Computed values

Compound & Space group & Method & Remark & Result \\
\hline
ZrVO$_4$ & #12 & r2SCAN+U & - & mass density 4.34 g/cm3; energy relative to competing phases 56 meV atom⁻¹ \\
wolframite-type MnMoO$_4$ & #13 & Meep, on r2SCAN+U with the gap of HSE06 & - & wire-grid polarizer extinction ratio at 193 nm 30.4 dB; transmission of the wire grid at 193 nm 29 % \\
Er1 Rh2 Si2 & I4/mmm & DFT (r2SCAN) & 4f moments left out & magnetic moment 0.0 μ_B/atom \\
Tl$_2$MoF$_6$ & #164 & r2SCAN+U & - & heat of formation -2.5 eV atom⁻¹ \\